We ran HSE06 on Al3Ga4InSb8 (R3m, no. 160) and found that its calculated band gap is 0.76 eV. When NaRbBi2S4 (C2) is calculated with HSE06, the formation energy per atom is -0.74 eV per atom. We ran PET-OMAD-S (machine-learned potential) on NiZrSi2 (P4/nmm, no. 129) and found that its single-crystal elastic constant C44 is 122.8 GPa, its ν_H is 0.231, its longitudinal acoustic velocity (polycrystalline average) is 6.671 km/s, its shear sound speed (polycrystalline) is 3.945 km/s and its Debye temperature from elastic constants is 529.4 K. We ran r2SCAN on cassiterite (SnO2) (+3% (100) biaxial strain) and found that its strain energy per atom is 18.92 meV/atom and its mean in-plane stress (negative in compression) is 8.243 GPa. When AlLa2 (P4/mmm) (on the lattice of MgLa2) is calculated with r2SCAN, the average nearest-neighbor distance ⟨d_NN⟩ is 3.427 Å and the avg. NN distance at the Al site (12 neighbors) is 3.539 Å. We ran PET-OMat-S (machine-learned potential) on SnPb3SeTe3 (P4/mmm, no. 123) (biaxially strained by +3% in the (001) plane, cell otherwise fixed) and found that its strain energy per atom is 18.04 meV/atom and its mean in-plane stress (negative in compression) is 2.682 GPa. When NbIn3Te2 (I4/mmm, no. 139) (in the In3SbTe2 lattice) is calculated with PBEsol (remark: without LO-TO splitting), the highest phonon wavenumber at q = 0 (without LO–TO splitting) is 167 cm⁻¹. When Ag5Hf (P4/mmm, no. 123) is calculated with PBEsol, the density of states within about 0.2 eV of the Fermi energy is 0.500 states/eV per atom, the G_Hill is 30.01 GPa, the VRH Young's modulus is 82.98 GPa, the single-crystal elastic constant C11 is 142.3 GPa, the single-crystal elastic constant C12 is 99.06 GPa and the single-crystal elastic constant C13 is 107.6 GPa.